Simulation summary

Task: estimate the r²SCAN result for an In atom (bonded to 5 O; to 6 O without the defect; 2.22 Å from the defect) at an O vacancy (charge 0; the missing O was bonded to 1 In and 3 Zn; nearest metals Zn at 1.7 Å, Zn at 1.8 Å, In at 2.2 Å, Zn at 2.7 Å and In at 3.0 Å) in amorphous In-Zn oxide (In:Zn = 1:2) (remark: not checked against measurements; a learned potential made the glass; it may ionize in a larger cell; includes a lasting rearrangement of the glass; with the core hole its sign may differ).
Answer: initial-state chemical shift of the In 1s binding energy from its mean in the defect-free film 0.28 eV and defect-induced initial-state shift in the In 1s binding energy of the same atom 0.26 eV

Task: estimate the HSE06 ΔSCF result for an N atom (bonded to 3 Si at 1.77 to 1.81 Å; 4.6 Å from the defect's centre; 5.2 Å into the amorphous Si3N4 from the other interface) at an N vacancy (charge 0; spin moment 1 μB; 6.2 Å into the amorphous Si3N4 from the interface) in a stack of SiO2 on Si3N4 (remark: atoms' shifts narrowly missed their lab check; one small model of the interface; the mean of any spin-split line).
Answer: defect-induced shift in the N 1s binding energy of the same atom 0.26 eV

Q: What does r²SCAN give for an H atom (neighbours In at 1.78 Å (which has 4 O), In at 1.93 Å (4 O); nearest O at 2.32 and 2.37 Å; H at 2.16 Å) at an O vacancy holding two H (charge 0; as two H on metals; the missing O was bonded to 3 In; nearest metals In at 2.1 Å, In at 2.2 Å, In at 2.2 Å, In at 3.0 Å and In at 3.4 Å) in amorphous oxide with a metal composition of In:Ga:Zn = 4:1:1 (remark: such values missed their lab check, which had only other elements; a learned potential made the glass)?
A: The nuclear quadrupole coupling constant C_Q of ²H is 0.077 MHz and the asymmetry ηQ of the quadrupole coupling tensor is 0.12.

Q: What does r²SCAN give for a P_{In}-O_{P} pair in cubic indium(III) phosphide (F-43m) (charge +3, C3v symmetry, local vibrational mode: the 5th highest of 5 found about its light atoms, 2-fold degenerate, in a phonon gap)?
A: The max. E_kin(atom)/E_kin(mode) among the 3 P atoms at 2.28 Å from the defect P is 0.21, the E_kin(atom)/E_kin(mode) for P at 2.28 Å from the defect P (rank 2 of 3 such atoms, largest share first) is 0.21, the KE_atom/KE_mode for P at 2.28 Å from the defect P (rank 3 of 3 such atoms, largest share first) is 0.20, the proportion of the vibrational mode's kinetic energy localised on the oxygen of the defect is 0.19 and the proportion of the vibrational mode's kinetic energy localised on the phosphorus of the defect is 0.07.

Task: estimate the optB88-vdW//rev-vdW-DF2 result for SiFN(CH₃)₂* → SiN(CH₃)₂* + F* on Si-terminated HfSi(210) (b < c < a) (remark: not checked against measurements).
Answer: reaction energy E_rxn, non-interacting separate adsorbates -0.18 eV

Task: estimate the r²SCAN-D4/SMD//B3LYP-D4 result for the cleavage of the Si–N bond in the silicon nitride model cluster Si(NH₂)(OH)₂-NHSiH₃ by aqueous OH⁻ in the presence of N(CH₃)₄⁺ (1 M pre-complexed etchant, +3 explicit H2O, associative route) (remark: this method missed its lab check).
Answer: ΔGPC relative to isolated reactants (T = 25 °C) -42.4 kJ/mol

Task: estimate the r²SCAN-D4/SMD//B3LYP-D4 with no outer waters result for the aqueous conversion of [Fe(C2H4NO2)(OH)(H2O)3] (octahedral, quintet, ligand bound by 1 amine N and 1 carboxyl O) to [Fe(C2H4NO2)(OH)(H2O)2] (trigonal bipyramidal, quintet, ligand bound by 1 amine N and 1 carboxyl O) (balanced by liquid water; ligand, in any protonation state: glycinate) (remark: not checked against measurements).
Answer: ΔG°(25 °C) -3.9 kJ/mol

Task: estimate the HISS result for a near-interface O vacancy in a-Al₂O₃/β-Ga₂O₃(-201) (site 6.0 Å inside β-Ga₂O₃, measured from interface 1, coordinated by 4 Ga) (remark: one site in one model; the same calculation in HSE06 missed its lab check).
Answer: effective correlation energy U_eff at charge state +1 -0.73 eV